Calculated properties

With PET-OMAD-S (machine-learned potential), we obtain for Ga incorporated on the Sn sublattice in Ge2SiSn in P3m1 (1 in every 9 substituted) an energy of substitution of -0.13 eV.
With DFT (PBE), we obtain for As incorporated on the Se sublattice in wurtzite SeZn in P6_3mc (biaxial ε_∥ = +2% on (0001), doping level 1/18) an energy of substitution of 2.02 eV.
With vdW-DF-cx, we obtain for Te incorporated on the Sb sublattice in AsIn4P2Sb in P-42m (1 in every 4 substituted) (remark: doubtful: it includes the strain energy of another functional's geometry) an energy of substitution of 0.05 eV.
Calculations on As incorporated on the Te sublattice in Cd2SeTe in P3m1 (1 in every 9 substituted) with DFT (PBE) yield an energy of substitution of 1.35 eV.